Simulation summary

PuSe2Br2 (space group P-1) was studied in r2SCAN+rVV10, where its electron affinity of the monolayer equals 5.65 eV, its net magnetisation M of the isolated layer equals 4 μB per formula unit, its layer thickness z_max − z_min from atomic coordinates equals 4.33 Å, its d_interlayer (bulk) equals 6.57 Å and its shortest interatomic distance between layers equals 3.56 Å.

Within r2SCAN+rVV10, As2Te3O11 (space group P-1) is found to have an electron affinity of the monolayer of 2.81 eV, a layer thickness z_max − z_min from atomic coordinates of 2.41 Å, a d_interlayer (bulk) of 4.86 Å and a shortest interatomic distance between layers of 2.86 Å.

PbO (space group Aem2) was studied in r2SCAN+rVV10, where its electron affinity of the monolayer equals 2.16 eV, its layer thickness z_max − z_min from atomic coordinates equals 2.77 Å, its strain ε of the layer when freed from the bulk equals 0.0 %, its d_interlayer (bulk) equals 6.06 Å and its shortest interatomic distance between layers equals 3.87 Å.

Within r2SCAN+rVV10, PbTiO3 (space group C2/m) is found to have an electron affinity of the monolayer of 2.03 eV, a layer thickness z_max − z_min from atomic coordinates of 5.24 Å, a d_interlayer (bulk) of 7.08 Å and a shortest interatomic distance between layers of 2.92 Å.

CdHfCl6 (space group P-31c) was studied in r2SCAN+rVV10, where its electron affinity of the monolayer equals 4.10 eV, its layer thickness z_max − z_min from atomic coordinates equals 2.87 Å, its strain ε of the layer when freed from the bulk equals 0.3 %, its d_interlayer (bulk) equals 5.84 Å and its shortest interatomic distance between layers equals 3.64 Å.

Within r2SCAN+rVV10, CrSe2 (space group P63/mmc) is found to have an electron affinity of the monolayer of 5.43 eV, a layer thickness z_max − z_min from atomic coordinates of 3.15 Å, a d_interlayer (bulk) of 6.45 Å and a shortest interatomic distance between layers of 3.81 Å.

Within r2SCAN+rVV10, PbSb2Te4 (space group R-3m) is found to have an electron affinity of the monolayer of 4.23 eV, a layer thickness z_max − z_min from atomic coordinates of 11.20 Å, a strain ε of the layer when freed from the bulk of -0.4 %, a d_interlayer (bulk) of 14.10 Å and a shortest interatomic distance between layers of 3.87 Å.

AgW2O2F9 (space group P2/c) was studied in r2SCAN+rVV10, where its electron affinity of the monolayer equals 5.43 eV, its layer thickness z_max − z_min from atomic coordinates equals 7.16 Å, its d_interlayer (bulk) equals 7.26 Å and its shortest interatomic distance between layers equals 2.78 Å.

Within r2SCAN+U+rVV10, FeRe2O8 (space group C2/m) is found to have an electron affinity of the monolayer of 4.88 eV, a net magnetisation M of the isolated layer of 4 μB per formula unit, a layer thickness z_max − z_min from atomic coordinates of 6.68 Å, a d_interlayer (bulk) of 5.53 Å and a shortest interatomic distance between layers of 2.89 Å.

Within r2SCAN+rVV10, SnGeO3 (space group R-3) is found to have an electron affinity of the monolayer of 1.75 eV, a layer thickness z_max − z_min from atomic coordinates of 4.41 Å, a strain ε of the layer when freed from the bulk of 0.0 %, a d_interlayer (bulk) of 6.95 Å and a shortest interatomic distance between layers of 3.82 Å.

ZnHPO4·H2O (space group P-1) was studied in r2SCAN+rVV10, where its electron affinity of the monolayer equals 1.12 eV, its layer thickness z_max − z_min from atomic coordinates equals 11.93 Å, its d_interlayer (bulk) equals 11.63 Å and its shortest interatomic distance between layers equals 1.59 Å.

GaSbO3 (space group R-3) was studied in r2SCAN+rVV10, where its electron affinity of the monolayer equals 1.26 eV, its layer thickness z_max − z_min from atomic coordinates equals 4.07 Å, its strain ε of the layer when freed from the bulk equals 0.0 %, its d_interlayer (bulk) equals 6.75 Å and its shortest interatomic distance between layers equals 3.94 Å.

LaI2Cl (space group Cmcm) was studied in r2SCAN+rVV10, where its electron affinity of the monolayer equals 3.60 eV, its layer thickness z_max − z_min from atomic coordinates equals 3.69 Å, its d_interlayer (bulk) equals 6.86 Å and its shortest interatomic distance between layers equals 3.95 Å.

CdPuO2(TeO3)2 (space group C2/m) was studied in r2SCAN+rVV10, where its electron affinity of the monolayer equals 4.09 eV, its net magnetisation M of the isolated layer equals 2 μB per formula unit, its layer thickness z_max − z_min from atomic coordinates equals 4.70 Å, its d_interlayer (bulk) equals 6.10 Å and its shortest interatomic distance between layers equals 2.85 Å.

InSiTe3 (space group P-31m) was studied in r2SCAN+rVV10, where its electron affinity of the monolayer equals 4.38 eV, its layer thickness z_max − z_min from atomic coordinates equals 3.78 Å, its strain ε of the layer when freed from the bulk equals 0.0 %, its d_interlayer (bulk) equals 7.21 Å and its shortest interatomic distance between layers equals 4.11 Å.

PuBr2F (space group P6_3/mmc) was studied in r2SCAN+rVV10, where its electron affinity of the monolayer equals 5.35 eV, its net magnetisation M of the isolated layer equals 5 μB per formula unit, its layer thickness z_max − z_min from atomic coordinates equals 3.89 Å, its strain ε of the layer when freed from the bulk equals 0.0 %, its d_interlayer (bulk) equals 6.95 Å and its shortest interatomic distance between layers equals 3.87 Å.

BS (space group P-3m1) was studied in r2SCAN+rVV10, where its electron affinity of the monolayer equals 2.88 eV, its layer thickness z_max − z_min from atomic coordinates equals 3.37 Å, its strain ε of the layer when freed from the bulk equals 0.0 %, its d_interlayer (bulk) equals 6.91 Å and its shortest interatomic distance between layers equals 3.95 Å.

Within r2SCAN+rVV10, GdIrCl6 (space group C2) is found to have an electron affinity of the monolayer of 4.28 eV, a net magnetisation M of the isolated layer of 7 μB per formula unit, a layer thickness z_max − z_min from atomic coordinates of 2.87 Å, a d_interlayer (bulk) of 5.89 Å and a shortest interatomic distance between layers of 3.54 Å.

FrHCl6 (space group C2/m) was studied in r2SCAN+rVV10, where its electron affinity of the monolayer equals 4.32 eV, its layer thickness z_max − z_min from atomic coordinates equals 7.06 Å, its d_interlayer (bulk) equals 7.95 Å and its shortest interatomic distance between layers equals 3.06 Å.